Calculations on ZnMoF6 (space group C2/m) with r2SCAN+U+rVV10 shifted to the HSE06 gap yield a calculated optical absorption onset relative to Eg of 0.48 eV, an E_onset (direct absorption, α = 10/μm) of 5.52 eV, an α_dir(589 nm) of 0.00 per μm and an ideal solar cell efficiency for a 0.5 μm thick absorber with direct absorption only of 1.1 %.

With r2SCAN shifted to the HSE06 gap, we obtain for beta-PrZnPO (space group R-3m) (remark: 4f levels left out) a calculated optical absorption onset relative to Eg of 0.71 eV, an E_onset (direct absorption, α = 10/μm) of 3.22 eV, an α_dir(589 nm) of 0.010 per μm and an ideal solar cell efficiency for a 0.5 μm thick absorber with direct absorption only of 7.9 %.